trigonal AcCuTeO$_6$ [P312, trigonal] by r2SCAN => cell length a 5.171 Å, c-axis lattice parameter 5.408 Å, mass per unit volume 6.818 g/cm3, nearest-neighbor distance averaged over all atoms 2.001 Å, min. internuclear distance 1.927 Å
orthorhombic lead tin telluride Pb$_3$SnTe$_4$ [Cmmm, orthorhombic] by r2SCAN => cell length a 9.191 Å, lattice parameter b 12.99 Å, c-axis lattice parameter 4.591 Å
YCuS2 [P3m1] by r2SCAN => cell length a 3.909 Å, c-axis lattice parameter 6.117 Å, mass per unit volume 4.442 g/cm3, nearest-neighbor distance averaged over all atoms 2.404 Å, min. internuclear distance 2.285 Å
cubic Y-Zn-In compound Y$_2$ZnIn [Fm$\bar{3}$m, cubic] by r2SCAN => cell length a 7.340 Å, mass per unit volume 6.013 g/cm3, nearest-neighbor distance averaged over all atoms 3.178 Å, min. internuclear distance 3.178 Å
tetragonal La-Y-Ga compound LaY$_3$Ga$_4$ [P4/mmm, tetragonal], Pb$_{Ga}$ center, 1 in 16 by r2SCAN => cell length a 5.145 Å, c-axis lattice parameter 7.275 Å, average bond length at the dopant site (14 nearest neighbors) 3.405 Å, per-atom volume change ΔV/V$_0$ 1.461 %
hexagonal platinum boride Pt$_2$B [P6$_3$/mmc, hexagonal], Li$_{Pt}$ center, 25% Li by r2SCAN => cell length a 3.060 Å, c-axis lattice parameter 9.615 Å, average bond length at the dopant site (3 nearest neighbors) 2.425 Å
monoclinic Li$_2$PbSnS$_2$Se$_2$ [C2, monoclinic], N$_{S}$ center, 1 in 8 by r2SCAN => cell length a 10.74 Å, lattice parameter b 6.719 Å, c-axis lattice parameter 6.690 Å, average bond length at the dopant site (3 nearest neighbors) 2.046 Å, per-atom volume change ΔV/V$_0$ -1.264 %
monoclinic Sc-Pt-Al compound Sc$_3$Pt$_2$Al [C2/m, monoclinic], Cd$_{Al}$ center, 1 in 6 by r2SCAN => cell length a 15.18 Å, lattice parameter b 3.575 Å, c-axis lattice parameter 4.392 Å, average bond length at the dopant site (12 nearest neighbors) 3.012 Å, per-atom volume change ΔV/V$_0$ 0.538 %